Computed values

With r²SCAN+rVV10 with HSE06 band edges, we obtain for tetragonal LaOBr (001) grown on trigonal Se (10-10) a valence band lineup (LaOBr measured from Se) of -2.16 eV and a conduction band lineup (LaOBr measured from Se) of 1.29 eV.
With r²SCAN+rVV10 with HSE06 band edges, we obtain for cubic CdF2 (110) grown on orthorhombic Bi2S3 (100) a valence band lineup (CdF2 measured from Bi2S3) of -3.37 eV and a conduction band lineup (CdF2 measured from Bi2S3) of 0.232 eV.
Calculations on cubic NiAl (110) on a trigonal CaI2 (0001) substrate with r²SCAN+rVV10 yield a smallest cross-interface atomic separation of 3.83 Å and a dipole-induced potential shift at the interface of 0.376 eV.
Calculations on Pm-3m RuAl(110) on I41/amd TiO2(101) with r²SCAN+rVV10 with HSE06 band edges (remark: this method failed a lab check: a barrier's change between two metals on one substrate) yield an electron barrier height of 0.235 eV and a hole barrier height of 3.36 eV.
With r²SCAN+rVV10, we obtain for P63/mmc Ru(10-11) on P42/nmc HfO2(001), fit 2 (remark: this method failed a lab check: work of separation) a work of separation per unit area of 1.70 J m⁻².
Calculations on BaCuAlSi2S7 (P3_1, #144) with DFT (r2SCAN) yield a misfit strain ε on the GaAs(111) substrate (optimal simple match with symmetry preserved) of 2.2 %.
With HSE06 + spin-orbit coupling, we obtain for the InGaAs (In content 31.25%)–Al0.5Ga0.5As0.5Sb0.5 heterointerface (substrate: In0.375Al0.625As(001)) a valence band lineup (In0.3125Ga0.6875As measured from Al0.5Ga0.5As0.5Sb0.5) of -0.204 eV and a computed band gap Eg of In0.3125Ga0.6875As of 0.719 eV.
With r²SCAN+rVV10, we obtain for hexagonal BN (0001) on a cubic GeTe (100) substrate a work of separation per unit area of 0.344 J m⁻², a smallest cross-interface atomic separation of 3.60 Å and a dipole-induced potential shift at the interface of -0.291 eV.
With DFT (r2SCAN), we obtain for Th2SnO2 (I4/mmm) a theoretical density of 9.82 g/cm3, a ΔE vs. competing phases of 14 meV/atom, a cohesive energy of 6.93 eV per atom and a Fermi-level density of states of 0.13 per eV per atom.
With r²SCAN+rVV10, we obtain for Fm-3m TiN(100) on Fm-3m NaF(100) a smallest cross-interface atomic separation of 2.43 Å and a dipole-induced potential shift at the interface of 1.12 eV.
Calculations on cubic AlAs (110) on a cubic Ge (110) substrate with r²SCAN+rVV10 yield a work of separation per unit area of 2.11 J m⁻², a smallest cross-interface atomic separation of 2.47 Å and a dipole-induced potential shift at the interface of -0.288 eV.
With r²SCAN+rVV10 with HSE06 band edges, we obtain for fcc Au (100) on a defect chalcopyrite ZnAl2Se4 (001) substrate, fit 2 (remark: this method failed a lab check: a barrier's change between two metals on one substrate) an electron barrier height of 1.95 eV and a hole barrier height of 1.28 eV.